Calculations on the appearance of H⁺ from gaseous RhH(CO)₃ under electron impact (co-products: Rh(CO)₃ + 2 e⁻) with CCSD(T)//ωB97X-D3(BJ) (remark: not checked against measurements) yield a reaction threshold energy from thermochemistry at 0 K of 16.68 eV.

Calculations on gaseous Al(AsH3) (name: (arsine)aluminium) with r²SCAN-D4//ωB97X-D3(BJ) (remark: not checked against measurements) yield a vertical ionization energy of 5.75 eV, an ionization energy (adiabatic) of 5.66 eV, a VEA of 0.55 eV, an adiabatic EA of 0.75 eV and a first VDE of the corresponding monoanion of 0.81 eV.

With binary-encounter-Bethe (BEB) theory on Hartree-Fock orbitals with an ωB97M-V threshold, we obtain for gaseous LuCl (name: lutetium monochloride) (remark: not checked against measurements; Hartree-Fock's electronic state may differ from DFT's) a Maxwellian-averaged ionization rate coefficient at an electron temperature of 2 eV of 1.1e-15 m³/s, a Maxwellian-averaged ionization rate coefficient at an electron temperature of 3 eV of 5.3e-15 m³/s, a Maxwellian-averaged ionization rate coefficient at an electron temperature of 5 eV of 2.2e-14 m³/s and a Maxwellian-averaged ionization rate coefficient at an electron temperature of 10 eV of 8.1e-14 m³/s.

With HSE06 (partly with r²SCAN force constants) + T-matrix and Boltzmann transport, we obtain for the oxygen monovacancy (V_O) in ZnInGaO₄ (space group R3m) (ordered structure, O site coordinated by 3 Ga and 1 Zn, neutral charge state, directionally averaged) (remark: the same calculation in r2SCAN missed its lab check; the real, disordered material conducts heat much less well; a lower structure may have been missed; this charge state may not be the stable one) a critical defect density nc for a 10% loss of lattice thermal conductivity (LTC) at 300 K of 5.6e+19 cm^-3.

Calculations on an O atom (bonded to 2 In, 1 Ga and 1 Zn; 2.72 Å from the defect) at an O vacancy (charge +2; the missing O was bonded to 1 In, 1 Ga and 1 Zn; nearest metals In at 2.3 Å, Zn at 2.5 Å, Ga at 2.7 Å, In at 3.4 Å and In at 3.5 Å) in amorphous In-Ga-Zn oxide (In:Ga:Zn = 1:1:4) with r²SCAN (remark: not checked against measurements; a learned potential made the glass; without the cell's charged background, about 0.2 eV higher per unit of positive charge; with the core hole its sign may differ) yield an O 1s BE shift (initial state only) vs. mean O BE of the defect-free film of 0.33 eV and an O 1s BE shift (initial state only, same atom, defective minus pristine) of -0.16 eV.

With ωB97M-V//PBE0-D3(BJ), we obtain for the gas-phase reaction [AlH2(OiPr)]2 → 2 AlH2(OiPr) (remark: not checked against measurements) a ΔH_diss at 298 K of 253.8 kJ mol⁻¹, a Gibbs energy change on reaction at 298 K and 1 bar of 190 kJ mol⁻¹, a Gibbs energy change on reaction at 500 K and 1 bar of 146 kJ mol⁻¹ and a Gibbs energy change on reaction at 700 K and 1 bar of 102 kJ mol⁻¹.

With PBEsol + non-self-consistent spin-orbit coupling on rescaled r²SCAN geometries, we obtain for a free-standing 1.53 nm diameter [110] nanowire of IrAl (space group Pm-3m) (58 atoms per repeat, as Al29Ir29) (remark: functionals differ widely on its moments; its moments gain little, and may vanish with more k-points) a N(EF) of 0.541 states/(eV atom).

Calculations on a single Cu atom adsorbed on a pseudomorphic Mo bilayer on W(110) with r²SCAN+rVV10 (remark: not checked against measurements; the added element's arrangement is assumed) yield a surface migration energy by the hopping mechanism, easiest direction of 0.253 eV.

Calculations on a pair of neutral Sr and Cd atoms in vacuum (energetically lowest electronic state obtained) with scalar-relativistic r²SCAN yield a HOMO level at 0.3 Å separation of -4.19 eV, a HOMO level at 0.35 Å separation of -3.57 eV, a HOMO level at 0.4 Å separation of -2.95 eV, a HOMO level at 0.45 Å separation of -3.48 eV, a HOMO level at 0.5 Å separation of -3.87 eV and a HOMO level at 0.6 Å separation of -3.28 eV.

With ωB97M-V//r²SCAN+rVV10, we obtain for EtCOOH adsorbed on hydroxylated monoclinic ZrO2(-111), with 4.5 bridging OH per nm² (associative (non-dissociative) adsorption at 0.75 nm⁻²) (remark: not checked against measurements; at best metastable, as a reacted form is lower in r2SCAN+rVV10; a bond of the surface opens) an adsorption energy (negative if bound) of -1.50 eV.

Calculations on the aqueous cleavage of the Si-H bond of Si(BH3⁻)(SiH3)(OH)-H (a cluster model of silicon with boron) by HF (3 further explicit waters, etchant at 1 mol/L, an alternative to the lowest path found, dissociative path) with ωB97M-V/C-PCM//B3LYP-D4 (remark: this method missed its lab check; rough, as a constrained structure stands in for a saddle) yield a free energy of activation ΔG_act (25 °C, max. rise from reactants or any prior minimum) of 114.7 kJ mol⁻¹.

Calculations on the reaction Ni(CH2CHCH2)Cp(g) + 6 SiH2I2(g) → NiSi2(s) + CpH(g) + 4 SiHI3(g) + CH3CHCH2(g) + 3 H2(g) with ωB97M-V with measured sublimation enthalpies and rev-vdW-DF2's formation energy of the solid (remark: this method missed its lab check) yield a change in enthalpy on reaction, ΔH, at 298 K of -2.87 eV.

Calculations on a single H substituting for one O in amorphous Ga–Zn oxide of composition Ga:Zn = 5:1 (avg. over sites) with HSE06 (relaxed in HSE06) (remark: a learned potential made the glass; not checked against measurements) yield a lowest activation energy for one-step transfer of H from metal to oxygen forming OH, charge +1 of 1.25 eV and an easiest single-hop barrier for hydrogen migration among the metal cations, charge state +1 of 1.54 eV.

With a collision-limit estimate on ωB97M(2)//PBE0-D3(BJ), we obtain for the gas-phase reaction GeMe3(SiMe3) → GeMe3 + SiMe3 (remark: not checked against measurements) an upper bound on log10(k∞/s⁻¹) at 200 °C of -15.8, an upper bound on log10(k∞/s⁻¹) at 300 °C of -9.7 and an upper bound on log10(k∞/s⁻¹) at 400 °C of -5.4.

Calculations on tungsten cluster (n = 4) on a bare monoclinic-phase HfO₂(1̄11) substrate (no chemical reaction with the support) with HSE06+D3(BJ)//r²SCAN+rVV10 (remark: the same calculation in r2SCAN+rVV10 missed its lab check) yield an energy of the heaped or upright form less the flat-lying form of 0.60 eV.

Calculations on the gas-phase reaction Cr(vtms)(CO)5 → Cr(CO)5 + SiMe3(vinyl) (vtms: vinyltrimethylsilane) with a collision-limit estimate on ωB97M(2)//PBE0-D3(BJ) (remark: not checked against measurements) yield an upper bound on log10(k∞/s⁻¹) at 200 °C of 4.1, an upper bound on log10(k∞/s⁻¹) at 300 °C of 6.9 and an upper bound on log10(k∞/s⁻¹) at 400 °C of 8.8.